{"formula": "Zr5TaSi4", "sg": "P4/m", "case": "+2.4% biaxial strain in the (001) plane", "xc": "SCAN", "D(E) averaged from about 0.2 eV below to about 0.2 eV above EF [states/eV per atom]": 0.626}
{"formula": "Ir4Pt5", "sg": "I4/mmm", "case": "on the lattice of Co4Pt5", "xc": "LDA", "D(E) averaged from about 0.2 eV below to about 0.2 eV above EF [states/eV per atom]": 1.165}
{"formula": "Sb₂AsSe₂", "sg": "C2/m, No. 12", "xc": "rev-vdW-DF2", "D(E) averaged from about 0.2 eV below to about 0.2 eV above EF [states/eV per atom]": 0.058}
{"formula": "YV₂Al₄", "sg": "I4/mmm, No. 139", "xc": "SOGGA", "D(E) averaged from about 0.2 eV below to about 0.2 eV above EF [states/eV per atom]": 0.606}